First-principles data

Formula & Case & Functional & Remark & Initial-state O 1s binding-energy shift (relative to its element's mean in the defect-free film) [eV] & Initial-state O 1s binding-energy shift (relative to the same atom without the defect) [eV] \\
\hline
amorphous InGaZnO4 (cooled at 270 K/ps) & O atom (bonded to 4 Zn; 2.85 Å from the defect) at an O vacancy (charge 0; the missing O was bonded to 2 In and 2 Zn; nearest metals Zn at 1.7 Å, In at 1.9 Å, In at 2.1 Å, Zn at 2.6 Å and Zn at 3.2 Å) & r2SCAN & not checked against measurements; a learned potential made the glass; with the core hole its sign may differ & 0.12 & 0.19 \\